Simulation summary

KRbLiHgF$_6$ (P4/nmm, no. 129) was studied in r2SCAN-L (remark: doubtful: it includes the strain energy of another functional's geometry), where its enthalpy of formation equals -2.27 eV per atom.
Within r2SCAN meta-GGA, sodium cadmium indium chloride (NaCdInCl$_6$) (P312, no. 149) is found to have an enthalpy of formation of -1.53 eV per atom.